Calculated properties

Calculations on H_N in Si₃N₄ glass with HSE (remark: this method missed its lab check in oxides; a learned potential made the glass; only 2 of 6 sites gave a value) yield a σ[ε_vert(-1→0) − E_VBM] over sites of 0.30 eV.